## alpha-SrCN2 in Pnma, at 300 K
r²SCAN results
phonon thermal conductivity in the a direction inside one 100 nm grain: 3.9 W m-1 K-1
lattice thermal conductivity along the b axis within a single 100 nm grain: 7.1 W m-1 K-1
grain-interior phonon thermal conductivity parallel to c at 100 nm grain size: 3.1 W m-1 K-1

## film of Nb3Te(110) on cobalt triantimonide (110)
r²SCAN+rVV10 results
shortest nearest-neighbor distance across the interface: 2.54 Å